Calculated properties

CsBrF (I4/mmm) by r2SCAN+rVV10 => ρ_calc 4.31 g/cm³, formation energy ΔEcp relative to the most competing phases -20 meV per atom, cohesive energy per atom 3.05 eV/atom
Fe2O3 (C2/c, #15) by r2SCAN+U => ρ_calc 5.04 g/cm³; vs experiment: Fe2O3 (hexagonal, R-3c): density = 5.24 g/cm³
RbNbO(AsO4)Cl (P4/nmm) by DFT-r2SCAN => ρ_calc 3.52 g/cm³, formation energy ΔEcp relative to the most competing phases 10 meV per atom, cohesive energy per atom 4.97 eV/atom
RbOH·2H2O (Pmc21) by r2SCAN+rVV10 => ρ_calc 2.46 g/cm³, formation energy ΔEcp relative to the most competing phases 21 meV per atom, cohesive energy per atom 3.58 eV/atom
MoPt2-type WPt2 by DFT-r2SCAN => ρ_calc 20.95 g/cm³, formation energy ΔEcp relative to the most competing phases -87 meV per atom, cohesive energy per atom 6.79 eV/atom, DOS at the Fermi level 0.55 per eV per atom
Na2LiAs (P6_3/mmc, #194) by DFT-r2SCAN => ρ_calc 2.47 g/cm³, formation energy ΔEcp relative to the most competing phases -4 meV per atom, cohesive energy per atom 2.30 eV/atom
BaZrN2 (P4/nmm) by DFT-PBE => ρ_calc 5.78 g/cm³, cohesive energy per atom 5.95 eV/atom
La2Ni5H8 (P31m, #157) by DFT-r2SCAN => ρ_calc 6.27 g/cm³, formation energy ΔEcp relative to the most competing phases 82 meV per atom, cohesive energy per atom 3.68 eV/atom, DOS at the Fermi level 0.30 per eV per atom
MgFe2SnS6 (P-3m1, #164) by DFT-r2SCAN => ρ_calc 3.39 g/cm³, formation energy ΔEcp relative to the most competing phases 59 meV per atom, cohesive energy per atom 3.89 eV/atom
Cs2Na2SiSe4 (Ibam, #72) by r2SCAN+rVV10 => ρ_calc 3.78 g/cm³, formation energy ΔEcp relative to the most competing phases -4 meV per atom, cohesive energy per atom 3.39 eV/atom
TaO2I (Cmcm, #63) by DFT-r2SCAN => ρ_calc 7.15 g/cm³, formation energy ΔEcp relative to the most competing phases -18 meV per atom, cohesive energy per atom 6.04 eV/atom
Ta3As2Te2 (R-3m, #166) by r2SCAN+rVV10 => ρ_calc 10.59 g/cm³, formation energy ΔEcp relative to the most competing phases 62 meV per atom, cohesive energy per atom 5.66 eV/atom, DOS at the Fermi level 0.36 per eV per atom
Er5Si3 (P6_3/mcm, #193) by DFT-r2SCAN => ρ_calc 8.12 g/cm³, DOS at the Fermi level 0.48 per eV per atom; vs experiment: density = 8.267 g/cm³ (X-ray)
NaAg4P2 (Cmmm) by r2SCAN+rVV10 => ρ_calc 6.88 g/cm³, formation energy ΔEcp relative to the most competing phases 63 meV per atom, cohesive energy per atom 3.10 eV/atom, DOS at the Fermi level 0.17 per eV per atom
Na3Sc3Zr2Se10 (C2/m, #12) by r2SCAN+rVV10 => ρ_calc 4.37 g/cm³, formation energy ΔEcp relative to the most competing phases 26 meV per atom, cohesive energy per atom 4.79 eV/atom
Cs4Mn3Br12 (Cmmm, #65) by r2SCAN+U => ρ_calc 4.33 g/cm³, formation energy ΔEcp relative to the most competing phases 35 meV per atom
Li2V3F8 (F222, #22) by r2SCAN+rVV10 => ρ_calc 3.49 g/cm³, formation energy ΔEcp relative to the most competing phases 53 meV per atom, cohesive energy per atom 4.98 eV/atom
MnPb4 (P-3m1, #164) by DFT-r2SCAN => ρ_calc 10.41 g/cm³, cohesive energy per atom 2.78 eV/atom, DOS at the Fermi level 0.494 per eV per atom
Li2ZnSiO4 (Pc) by DFT-r2SCAN => ρ_calc 3.50 g/cm³, formation energy ΔEcp relative to the most competing phases -39 meV per atom, cohesive energy per atom 5.08 eV/atom
BaCrO2F (Cmcm) by r2SCAN+rVV10 => ρ_calc 5.81 g/cm³, cohesive energy per atom 5.49 eV/atom
K2PtAt6 (P4/mnc, #128) by r2SCAN+rVV10 => ρ_calc 7.14 g/cm³, formation energy ΔEcp relative to the most competing phases -12 meV per atom
monoclinic Rb2KYF6 by DFT-r2SCAN => ρ_calc 3.47 g/cm³, formation energy ΔEcp relative to the most competing phases -2 meV per atom, cohesive energy per atom 4.75 eV/atom
LiCuBe5 (P-6m2, #187) by DFT-r2SCAN => ρ_calc 3.04 g/cm³, formation energy ΔEcp relative to the most competing phases 19 meV per atom, cohesive energy per atom 3.54 eV/atom, DOS at the Fermi level 0.11 per eV per atom
MgInAlF6 (Imma, #74), no spin by DFT-r2SCAN => ρ_calc 3.73 g/cm³, cohesive energy per atom 4.85 eV/atom
CrSbSe3 (Pnma, #62) by r2SCAN+rVV10 => ρ_calc 5.81 g/cm³, formation energy ΔEcp relative to the most competing phases -24 meV per atom, cohesive energy per atom 3.52 eV/atom
KCaBi (P-62m, #189) by r2SCAN+rVV10 => ρ_calc 4.33 g/cm³, formation energy ΔEcp relative to the most competing phases 97 meV per atom, cohesive energy per atom 2.67 eV/atom
CrO(OH) (Pnma, #62) by DFT-r2SCAN => ρ_calc 4.36 g/cm³, formation energy ΔEcp relative to the most competing phases -18 meV per atom, cohesive energy per atom 4.81 eV/atom; vs experiment: density = 4.286 g/cm³ (bracewellite, calculated from X-ray cell)
Li3AlSiO5 (Pna21), no spin by DFT-r2SCAN => ρ_calc 2.51 g/cm³, cohesive energy per atom 5.41 eV/atom
Cs2AuSn (P-4m2, #115) by DFT-r2SCAN => ρ_calc 5.34 g/cm³, cohesive energy per atom 2.37 eV/atom
CuBeP (P4/nmm, #129) by DFT-r2SCAN => ρ_calc 4.67 g/cm³, DOS at the Fermi level 0.107 per eV per atom
BPO4 (P-43n, #218) by DFT-r2SCAN => ρ_calc 2.25 g/cm³, formation energy ΔEcp relative to the most competing phases 16 meV per atom, cohesive energy per atom 5.95 eV/atom; vs experiment: BPO4 (tetragonal, I-4): density = 2.804 g/cm³ (X-ray density, grown by chemical transport)
Fe(SO4)F2 (P4/n, #85) by r2SCAN+U => ρ_calc 2.63 g/cm³